Crystal & Symmetry & System & Method & Remark & Result \\
\hline
Mg$_5$RhIn$_2$ & No. 38 & - & SevenNet-0 (machine-learned potential) & - & volume 20 Å³ per atom \\
Ta$_3$Nb$_4$ & No. 139 & W substitutional on Ta (W$_\text{Ta}$) (site 1 of 2), substituted fraction x = 1/15 & DFT-HSE06 & - & substitution energy -0.1 eV \\
In$_8$As$_5$Sb$_3$ & No. 6 & Cd substitutional on In (Cd$_\text{In}$) (site 8 of 8), substituted fraction x = 1/16 & mBEEF & doubtful: it includes the strain energy of another functional's geometry & substitution energy 0.7 eV \\
LaScCuNi$_3$ & No. 156 & - & DFT-r2SCAN & - & density of states within about 0.4 eV of the Fermi level 0.768 states/eV per atom \\
Zr$_4$CN$_3$ & No. 2 & Cl substitutional on C (Cl$_\text{C}$), substituted fraction x = 1/4 & DFT-PBEsol & - & density of states within about 0.4 eV of the Fermi level 0.312 states/eV per atom \\
Hf2Zr3TiN6 & C2/m & V substituting for Hf, 1 in 6 & DFT-r2SCAN & - & lattice constant a 5.507 Å; lattice constant b 9.547 Å; lattice constant c 5.523 Å; mean distance from the doped site to its 6 nearest neighbours 2.217 Å; change in volume per atom -0.939 % \\
Sc4SSe5 & C2/m & P substituting for Se (site 1 of 3), 1 in 15 & r2SCAN+SOC & - & density of states within about 0.4 eV of the Fermi level 0.183 states/eV per atom \\
MgPb$_4$Se$_5$ & No. 12 & (100) slab, film 18.3 angstroms in thickness & HISS+SOC & - & electron affinity 3.9 eV \\
HMnCl$_3$ & - & In substitutional on Mn (In$_\text{Mn}$) in a sheet, substituted fraction x = 1/6 & DFT-HSE06 & not the ground state & calculated widest gap near the Fermi level 1.941 eV; calculated gap between filled and empty levels 1.204 eV; net spin moment of the cell 26 μB; largest spin moment on one atom 4.582 μB \\
HoRh2B2C & I4/mmm & - & DFT-HSE06 & not the ground state & calculated band gap 0.0 eV \\
Rh7Ni2 & P-31m & (10-10) surface, 7.9 Å film & DFT-r2SCAN & - & density of states within about 0.2 eV of the Fermi level 1.377 states/eV per atom; spin polarisation near the Fermi level -1.28 %; largest spin moment on one atom 1.054 μB \\
Fr2AsOF5 & I4mm & - & DFT-r2SCAN & doubtful & hole mass (harmonic mean over directions) 2.829 m_e \\